Calculated properties

strontium digallide (SrGa2) [P6/mmm], point defect K_Sr, 1-in-8 replacement; DFT-PBEsol; density of electronic states g(E) within roughly 0.4 eV on either side of the Fermi level 0.475 states/eV per atom
yttrium monobromide (YBr) [P-3m1], isolated sheet, 1 layer thick; vdW-DF; density of electronic states g(E) within roughly 0.2 eV on either side of the Fermi level 1.423 states/eV per atom
MnCdSSe [R3m], point defect V_Se (q = 0), cell size N_atoms = 32; DFT-PBEsol; density of electronic states g(E) within roughly 0.4 eV on either side of the Fermi level 0.238 states/eV per atom; total magnetic moment per cell 0.067 μ_B; largest atomic spin magnetic moment 4.149 μ_B
tantalum trialuminide (TaAl3), (100)-cut slab, slab thickness of about 8 Å; PW91; computed electronic band gap 0.00 eV
(010)-oriented TiZrSi2 surface [P21/m], 3.7 Å thick layer; BLYP; WF 3.38 eV
AlGaInBSb4 [Cm], point defect Ge_Ga, 1-in-4 replacement; DFT-PBE; substitution energy 0.68 eV
Nb2PdS6 [C2/m], isolated sheet, 1 layer thick; vdW-DF-cx; cleavage energy Ecl 0.44 J/m²
ZrSe3 [P21/m], sheet, 1 layer; optB88-vdW; ionisation energy 5.42 eV
GeSi3O8 [C2], neutral Si vacancy (site 1 of 2), 24-atom cell; PBE0@PBE; computed electronic gap between occupied and empty levels 3.186 eV; total magnetic moment per cell 4 μ_B; largest atomic spin magnetic moment 0.587 μ_B
InLa2Sr [Fm-3m]; RPBE (remark: doubtful: the cell and its end members may not have kept one structure); mixing enthalpy with respect to Fm-3m Sr3In and Fm-3m La3In 27.29 meV/atom
NbTaY2O8 [C2]; DFT-PBEsol; computed electronic band gap 3.62 eV
ZrHf2C3 [P2/m]; DFT-PBEsol; V/N 12.4 A^3/atom
(11-20)-oriented Sn4GeSeTe4 surface [R3m], 4.3 Å thick layer; DFT-r2SCAN; computed electronic band gap 1.13 eV
Sc2Ge2S5 [P-3m1], isolated sheet, 1 layer thick; rev-vdW-DF2; E_vac − E_CBM 5.19 eV
AlGaPSb [R3m]; DFT-PBE; ΔEf -0.28 eV per atom
(110)-oriented zinc blende cadmium(II) oxide surface, 10.7 Å thick layer; MACE-MPA-0 (machine-learned potential); specific surface energy 0.71 J/m²; vs observed: CdO (Fm-3m): mean surface energy 0.5 J/m² (rough surface enthalpy from heat of dissolution of powder, heat of solution calorimetry)
(11-20)-oriented Al2In3P2As3 surface [R3m], 4.1 Å thick layer; DFT-PBEsol; ionisation energy 5.46 eV
Cr3NbTa2N6 [P31m]; DFT-PBEsol; V/N 11.4 A^3/atom
(010)-oriented HfAgRbTe3 surface [P21/m], 4.2 Å thick layer; DFT (LDA) (remark: doubtful: it includes the strain energy of another functional's geometry); specific surface energy 0.39 J/m²
titanium mononitride (TiN), (110)-cut slab, thickness of about 8 Å, with substitution of the outermost Ti by Hf; WC; density of electronic states g(E) within roughly 0.2 eV on either side of the Fermi level 0.545 states/eV per atom
SiGe [Cm], point defect Al_Si (site 2 of 4), 1-in-16 replacement; DFT-PBEsol; substitution energy 0.57 eV
Ni2CoFe3 [Pmmm]; PET-OMat-S (machine-learned potential); bulk modulus 157 GPa
Rb2SiF6 [Fm-3m], (110) surface, 9.2 Å film; DFT-PBE; ionisation energy 7.99 eV
Al3Sc2YN6 [Cm]; DFT-HSE06 (remark: doubtful: it includes the strain energy of another functional's geometry); mixing enthalpy with respect to C2/m YSc5N6 and C2/m YAl5N6 101.9 meV/atom